{"compound": "m-ZrO2 (110) slab in vacuum (P21/c, 8 cation layers)", "system": "with 1 NH in place of 1 O per face in a 39 Å² surface unit cell", "method": "one-shot HSE06 on r2SCAN+rVV10 orbitals and geometries", "remark": "not checked against measurements; sensitive to the arrangement of H; the k-mesh can miss a band edge", "electron affinity (from the bulk band edge, mean of both faces) [eV]": 1.24}
{"compound": "bare Ir(111)", "system": "surface Ir atom (bonded to 9 Ir, and to C of the adsorbate; 0.1 Å above the adsorbate-free surface's top heavy atom) beside the adsorbed product of the step NMe2* → NMe* + CH3* (earlier: NMe2 is adsorbed alone), coverage 0.98 per nm²", "method": "RPBE ΔSCF on r2SCAN+rVV10 geometries", "remark": "its lab check passed, but had no case like this; the product may have lower forms", "core-level Ir 4f7/2 binding energy (from the Fermi level, calibrated to one measured line) [eV]": 60.45, "core-level Ir 4f7/2 binding-energy shift (relative to the substrate's own line) [eV]": -0.36}
{"compound": "Li/P co-substituted wurtzite AlN with cation-site fractions of 4.17% Li and 4.17% P", "system": "fully relaxed, single Al44Li2P2N48 SQS, single domain", "method": "PBEsol", "remark": "the same calculation in r2SCAN+rVV10 missed its lab check", "piezoelectric constant d33 [pm/V]": 6.5, "piezoelectric constant d31 [pm/V]": -2.7, "piezoelectric constant d15 [pm/V]": -3.1, "piezoelectric constant d33,f of a clamped film (along c) [pm/V]": 4.81}
{"compound": "R3m InGaZnO4 with 11.1% of the Zn atoms replaced by Si (1.4×10²¹ cm⁻³)", "system": "Ga and Zn on separate crystal planes, periodically arranged neutral dopants, cell fixed to the undoped r2SCAN one, spin-orbit interaction omitted", "method": "TASK on r2SCAN geometries", "remark": "not checked against measurements", "Fermi level above the conduction band edge (undoped host with as many electrons in jellium) [eV]": 1.814}
{"compound": "orthorhombic antimony selenide", "system": "hydrogen at the selenium position (HSe), 4c site, 3-fold coordinated by antimony, average site–Sb distance 2.87 Å", "method": "r2SCAN+rVV10", "distance from the H atom to its nearest neighbour, Sb (charge +1) [Å]": 1.75, "displacement of the H atom from the lattice site (charge +1) [Å]": 0.88, "distance from the H atom to its nearest neighbour, Sb (charge -1) [Å]": 1.75, "displacement of the H atom from the lattice site (charge -1) [Å]": 1.21}
{"compound": "Na single atom + V_S(top) in free-standing 1T-ZrS2 monolayer", "method": "r2SCAN+rVV10", "remark": "not checked against measurements; a trap on the path costs more to leave", "barrier to pass through the sheet from where it lands (from above) [eV]": 2.88, "barrier to pass through the sheet from where it lands (from below) [eV]": 3.19}
{"compound": "amorphous InGaZnO4 of low density (4.75 g/cm³)", "system": "Zn atom (neighbours O at 1.89, 2.08, 2.10 and 2.13 Å; nearest metal Zn at 3.02 Å; 4.87 Å from the defect) at an O vacancy (charge +1; the missing O was bonded to 2 In and 1 Zn; nearest metals In at 2.0 Å, In at 2.5 Å, Zn at 2.7 Å, Ga at 3.3 Å and In at 3.6 Å)", "method": "LAK on r2SCAN geometries", "remark": "a learned potential made the glass; this form is never the stable one in HSE06", "net s spin on the atom (in its PAW sphere) [electrons]": 0.003, "net p spin on the atom (in its PAW sphere) [electrons]": 0.002, "net d spin on the atom (in its PAW sphere) [electrons]": 0.001}
{"compound": "α-cristobalite SiO2(101) with 4.9 single silanols per nm²", "system": "Cl atom (in Cl3HfMgO; bonded to Hf; accepting an H bond from O; one of 2 alike) of the adsorbed product of the step Mg-O-H* + HfCl4 → Mg-O-HfCl3* + HCl (earlier: MgCp2 binds at O-H and loses Cp as CpH, then H2O replaces the grafted group's Cp with OH, releasing CpH), coverage 0.61 per nm²", "method": "r2SCAN ΔSCF on r2SCAN+rVV10 geometries", "remark": "not checked against measurements; the product may have lower forms", "core-level Cl 2p3/2 binding-energy shift (relative to Cl bonded to Hf in gaseous HfCl4) [eV]": -1.01, "initial-state part of the Cl 2p3/2 shift (relative to Cl bonded to Hf in gaseous HfCl4) [eV]": -0.45, "final-state (screening) part of the Cl 2p3/2 shift (relative to Cl bonded to Hf in gaseous HfCl4) [eV]": -0.56}